Computed values

| Formula | Space group | Case | Method | Remark | Result |
|---|---|---|---|---|---|
| nickel disilicide (NiSi₂) | Fm3̄m, No. 225 | Pt diffusion via vacancies, substitutional on the Si site, paired with V_Si | r²SCAN | not checked against measurements; a lower, disordered structure isn't counted; may not be converged with the cell's size | binding energy of the solute–vacancy pair (positive values mean binding) -0.24 eV |
| amorphous In-Zn oxide (In:Zn = 1:5) | - | In atom (bonded to 5 O and 1 H; to 6 O without the defect; 2.00 Å from the defect) at an O vacancy holding one H (charge +1; as H on metal; the missing O was bonded to 2 In and 1 Zn; nearest metals Zn at 2.0 Å, In at 2.1 Å, In at 2.5 Å, Zn at 2.8 Å and Zn at 3.2 Å) | LAK on r2SCAN geometries | such values missed their lab check, which had only other elements; a learned potential made the glass | ¹¹⁵In NMR quadrupolar coupling parameter C_Q -152 MHz |
| zirconium orthosilicate (ZrSiO₄) | I4₁/amd, No. 141 | vacancy on the Si sublattice, charge 0, spin 1, about C1 symmetry, nucleus: Zr with 8 O at 2.03 to 2.46 Å, 3.39 Å from the atom with the most spin | DD-PBE0 on HSE06 geometries | a lower, rearranged state exists; the state is in doubt | e²qQ/h (⁹¹Zr) -46.1 MHz; spin density integrated over the atom's Voronoi cell 0.007 electrons |
| decomposition of surface-bound N₂H₄ to surface-bound NH₂NH and hydrogen adatom on Ir(100) | - | - | optB88-vdW//rev-vdW-DF2 | the same calculation in rev-vdW-DF2 missed its lab check | Ea from the adsorbed reactant 0.69 eV; ETS relative to the gas-phase reactant -1.21 eV |
| SiHN(CH₃)₂(a) → SiN(CH₃)₂(a) + H(a) on CoSi₂(110)-Co/Si | - | - | RPBE//rev-vdW-DF2 | not checked against measurements | energy change of the surface reaction, each species adsorbed on its own -0.34 eV |
| gaseous Hf(OEt)3 | - | name: triethoxohafnium | binary-encounter-Bethe (BEB) theory on G0W0 levels//ωB97X-D3(BJ) | not checked against measurements | kiz (Maxwellian, Te = 2 eV) 1.6e-15 m³/s; kiz (Maxwellian, Te = 3 eV) 8.4e-15 m³/s; kiz (Maxwellian, Te = 5 eV) 4.4e-14 m³/s; kiz (Maxwellian, Te = 10 eV) 2e-13 m³/s |
| alpha-Ga2O3 | R-3c | La on Ga's site, neutral, La relaxed off the site | GGA-PBEsol | - | La self-force constant along the softest principal axis 10.6 eV/Å²; on-site force constant of La along the intermediate principal axis 25.3 eV/Å²; on-site force constant of La along the stiffest direction 25.3 eV/Å² |
| initially clean monoclinic WO₃(001) with 3.7 O per nm² each replaced by 2 Cl | - | reaction O(surface) + 2 HCl(g) → 2 Cl(surface) + H2O(g), periodic surface cell, 1.08 nm² in area | HSE06//r2SCAN+rVV10 | not checked against measurements | mean reaction energy between zero coverage and this coverage -0.21 eV; average reaction energy from 2.8 per nm² to this coverage -0.50 eV |
| magnesia (MgO) | Fm3̄m, No. 225 | Ti-for-Mg substitution adjacent to a H interstitial defect, charge -1, spin 1, about C3v symmetry, nucleus: Ti with 1 H at 1.69 Å and 6 O at 2.23 to 2.25 Å, part of the defect and with the most spin | DD-PBE0 on HSE06 geometries | - | spin density integrated over the atom's Voronoi cell 1.647 electrons |
| polar Pca2₁ phase of ZrO₂ with 9.38 cat.% La and 9.38 cat.% V | - | fully relaxed at zero stress, one Zr₂₆La₃V₃O₆₄ special quasirandom structure, uniform switching path that exchanges the polar and spacer layers | r2SCAN+rVV10 | not checked against measurements; the polar phase is strongly distorted | barrier height for polarization switching 30.1 meV per formula unit; total energy change on polarization reversal with the dopant configuration frozen 14.2 meV per formula unit; ferroelectric polarization Ps along c, half of the total reversal 2P_s 42.3 μC/cm2 |
| (111) face of bare rhodium | - | ordered monolayer of the amine C6H7N (R-NH2 → RNH2*, R = phenyl), grafting density 4.6 molecules/nm², 2 per simulation cell | BEEF-vdW on rev-vdW-DF2 geometries | not checked against measurements | substrate work function before coating 5.36 eV |
| α-cristobalite SiO₂(101) surface with 4.9 single silanol groups per nm² | - | band of the torsion of OH2 bonded to La (mixed with the torsion of OH bonded to Si; one mode per cell) at the reacting site before the step La-O-H* + HfCl4 → La-O-HfCl3* + HCl (earlier: LaCp3 binds at O-H and loses Cp as CpH, then H2O replaces the grafted group's Cp with OH, releasing CpH (twice)), computational cell 1.6 nm² in area | rev-vdW-DF2 | not checked against measurements; other bonds also changed, which the equation doesn't show; less sure, as it couples to atoms that were held | IR band intensity per simulation cell (electric field along the surface normal) 4.5 km/mol |
| amorphous In-Ga-Zn oxide (In:Ga:Zn = 1:2:1) | - | Zn atom (neighbours O at 1.92, 1.93 and 2.06 Å; H at 1.65 Å; nearest metal Zn at 2.92 Å; 1.65 Å from the defect) at interstitial H (charge -1; as H on metal; nearest metals Zn at 1.6 Å, Ga at 1.8 Å, Ga at 2.6 Å, Ga at 3.2 Å and In at 3.2 Å) | r2SCAN ΔSCF | not checked against measurements; a learned potential made the glass; usually not the lowest form at this charge; includes a lasting rearrangement of the glass; without the cell's charged background, about 0.2 eV higher per unit of positive charge | Zn 2p core-level shift (CLS) from the mean Zn binding energy in the pristine film -0.31 eV |
| carbon (C) | Fd3̄m, No. 227 | substitutional S impurity adjacent to a substitutional S impurity, charge -1, spin 1/2, about Cs symmetry, nucleus: S with 6 C at 1.66 to 2.10 Å and 1 S at 2.35 Å, part of the defect and with the most spin | PBEsol on HSE06 geometries | - | ³³S nuclear quadrupole coupling constant 31.0 MHz; spin density integrated over the atom's Voronoi cell 0.243 electrons |
| cluster of 3 Pt atoms on W(110) precovered with 0.5 ML of O at threefold sites in a (2×1) pattern | - | lowest-energy structure found, unreacted with the surface | GGA-PBEsol | the same calculation in r2SCAN+rVV10 missed its lab check; rests on an intact structure that is metastable against reacting with the surface | cluster binding energy per atom vs. separated adatoms on the surface (positive = bound) 0.20 eV; ΔE for detaching one adatom to infinite separation on the surface 0.44 eV; formation energy per atom relative to the bulk metal 0.19 eV |
| aqueous Mo-O scission with NH₃ as the etching species (MoO₂(OH)-OMoO₂OH cluster for MoO₃) | - | 3 extra explicit H2O, [etchant] = 1 M, incoming ligand coordinates to the metal first | r2SCAN-D4/SMD//B3LYP-D4 | this method missed its lab check; includes the metal's uptake of water; the metal may hold too few waters; forms with a further bridge, which can be much lower, were left out | activation free energy ΔG‡ from the isolated reactants to TS1 at 25 °C (H transfer with formation of the Mo-N bond) 6.4 kJ mol⁻¹; ΔG of the intermediate vs. separated reactants (bond intact, new ligand other than H2O on the metal, 25 °C) -42.0 kJ mol⁻¹; free energy of the product complex with respect to the isolated reactants at 25 °C -19.2 kJ mol⁻¹ |
| interstitial hydrogen near the interface between amorphous La₂O₃ and the underlying amorphous SiO₂ | - | host a-SiO₂, depth from interface 1: 2.4 Å, bonded neighbors: 1 O at q = +1, 1 Si at q = -1 | TASK | one site in one model; includes a wider rearrangement of the stack; not converged with the cell's size; the same calculation in HSE06 missed its lab check | thermodynamic charge-state transition energy (+1/-1) measured from the valence band top of amorphous La₂O₃ 2.39 eV |
| amorphous In-Ga-Zn-O (In:Ga:Zn = 3:2:1) | - | Ga atom (bonded to 5 O at 1.86 to 2.05 Å), defect-free quenched configuration #4 | LAK on r2SCAN geometries | such values missed their lab check; a learned potential made the glass | ⁷¹Ga C_Q -20.7 MHz |
| the gas-phase dissociative ionization e⁻ + HfCl2(NEtMe) → HfCl(NEtMe) + Cl⁺ + 2 e⁻ | - | - | CCSD(T)//ωB97X-D3(BJ) | not checked against measurements; the spin-orbit correction may lower a closed shell slightly too much | thermodynamic threshold (T = 0 K) 17.95 eV |
| decomposition of surface-bound SiH₂Cl₂ to surface-bound SiH₂Cl and Cl on Si-terminated Mo₃Si(110) bearing an Cl precoverage of 8.9 per nm² | - | slab area 1.35 × 10⁻¹⁴ cm² per cell | optB88-vdW//rev-vdW-DF2 | the same calculation in rev-vdW-DF2 missed its lab check on clean surfaces' barriers; the layer rearranges into a higher form than its reference, and a lower one may exist; DFT didn't follow the whole path | activation energy of the reverse reaction from the separately adsorbed products 1.02 eV; ETS relative to the gas-phase reactant 2.78 eV |
| H_i in amorphous SnO₂ | - | mean over 3 sites with 2 neighbouring Sn, EF at the conduction-band minimum, referenced to ½H₂ | HSE | a learned potential made the glass; not checked against measurements | DFE in charge state -1 (hydride only in charge state -1) 1.47 eV |
| the gas-phase protolysis ReCl5 + HI → ReCl4I + HCl | - | - | ωB97X-D3(BJ) | - | ΔSr(T = 298 K, P = 1 bar) 6.2 J/(mol K); ZPE contribution to the enthalpy of reaction 1.7 kJ mol⁻¹ |
| otherwise clean Si(001)-2×1 with in-plane strain ε∥ = +1.5% | - | reaction SiH2Cl* → SiHCl* + H* (decomposition of an adsorbed fragment; the group's H moves to a surface Si atom that is two bonds from its site) at the two atoms of one dimer (Si-SiH2Cl and Si-Cl), slab model with a 2.44 nm² lateral cell | rev-vdW-DF2//r2SCAN+rVV10 | not checked against measurements; a bare dimer is flat rather than buckled in some state; on this stretched face a flat dimer may be lower; the reference surface relaxed to a lower form | energy of reaction to the product, lowest-energy site found -0.77 eV |
| sinoite (disilicon dinitride oxide) | - | N on the O site adjacent to O on the N site, lowest-energy configuration for each charge state | DD-r2SCAN | not checked against measurements | lowest principal elastic dipole moment at charge 0 (positive sign: defect expands the lattice) -3.4 eV; intermediate eigenvalue of the elastic dipole tensor in charge state 0 (positive for lattice expansion) -2.8 eV; elastic dipole tensor, max. principal value (q = 0, > 0 for expansion) 6.2 eV |
| NH₂/NH-terminated β-Si₃N₄(0001) (6.0 NH₂ nm⁻², 6.0 NH nm⁻²) | - | band of the rock of CH3 bonded to N (the 2nd highest in wavenumber of 3 such; one mode per cell) at the reacting site after the step N-H* + Mo(NtBu)2(NMe2)2 → N-Mo(NtBu)2(NMe2)* + HNMe2, computational cell 1.5 nm² in area | rev-vdW-DF2 | not checked against measurements; the product may have lower forms | IR band intensity per simulation cell (electric field along the surface normal) 2.8 km/mol |
| amorphous gallium zinc oxide with an atomic Ga:Zn ratio of 1:5 | - | Zn atom (bonded to 4 O; 3.89 Å from the defect) at an O vacancy holding two H (charge 0; as two H on metals; the missing O was bonded to 2 Ga and 1 Zn; nearest metals Ga at 1.8 Å, Zn at 2.0 Å, Ga at 2.8 Å, Zn at 3.2 Å and Zn at 3.3 Å) | HSE06 on r2SCAN geometries | such values missed their lab check; a learned potential made the glass; includes a lasting rearrangement of the glass | ⁶⁷Zn NMR quadrupolar coupling parameter C_Q 23.8 MHz |
| substitutional S (for Co) at the B20-CoSi/bcc-Ta (001)/(110) coincidence interface | - | replacing one Co atom 0.2 Å from the interface, one solute per 1.15 nm², 6:15 commensurate surface cells, twist angle 1°, in-plane strains of 2.7% and -3.2% in Ta | r²SCAN | not checked against measurements; an idealized interface, with no sites tried inside the Ta; r2SCAN probably overstates its magnetism; a lower, rearranged form isn't counted; the host has moments that may be an artifact; the interface was relaxed in a higher electronic state; the solute relaxes over 1 Å off that site | E_seg relative to a substitutional site in bulk CoSi (negative if bound) -3.51 eV |
| interstitial molecular O₂ in amorphous In-Ga-Zn-O with In:Ga:Zn of 1:1:2 | - | mean for sites next to voids, Fermi energy at the conduction band edge, with respect to gaseous O₂ | HISS | a learned potential made the glass; not checked against measurements, and a related check on crystals missed; without dispersion | formation energy in charge state -1 -0.14 eV |
| gaseous GeClI | - | name: chloroiodogermylene | binary-encounter-Bethe (BEB) theory on Hartree-Fock orbitals with an ωB97M-V threshold | this method missed its lab check | maximum total EI cross section 12.0 Å² |
| gas-phase ligand-exchange TS for SiHCl(CH₃)₂ + Al(CH₃)₃ → SiH(CH₃)₃ + Al(CH₃)₂Cl | - | singlet pathway | ωB97X-D3(BJ) | - | breaking silicon–chlorine bond distance 2.38 angstrom; MBO of the breaking Si–Cl bond 0.58; breaking aluminum–carbon bond distance 2.05 angstrom; MBO of the breaking Al–C bond 0.69; length of the developing silicon–carbon bond 2.44 angstrom; Si–C Mayer bond order (forming bond) 0.43 |
| gas-phase dissociation TeCl(OtBu)⁻ → TeCl + OtBu⁻ | - | - | ωB97M-V//ωB97X-D3(BJ) | not checked against measurements | 0 K dissociation energy 2.43 eV |
| hexagonal La2O3 | P-3m1 | Al on La's site next to a vacancy of O, charge -1, spin 1/2, on the O site with 4 La at a mean 2.39 Å, about Cs symmetry, nucleus: La with 7 O at 2.37 to 2.81 Å, 3.91 Å from the atom with the most spin | PBEsol on HSE06 geometries | hardly checked against measurements for such a metal; the orbital term is left out, and may be large; the isotropic part lacks core polarization | ¹³⁹La Fermi contact hyperfine coupling -2.76 MHz; anisotropic ¹³⁹La hyperfine coupling constant b (A∥ = a + 2b) 3.05 MHz |